{"compound": "Hf(NH2)Cl* → Hf(NH2)* + Cl* on Hf/N-terminated HfN(100)", "method": "rev-vdW-DF2", "remark": "the program warned about an electronic state", "d(Hf–Cl) at the transition state for the bond being cleaved [Å]": 3.84, "modulus of the imaginary harmonic frequency of the transition structure on a rigid slab [cm⁻¹]": 58, "q_Bader(ads) at the TS [e]": -0.61, "zero-point energy contribution to the forward activation barrier [eV]": -0.01}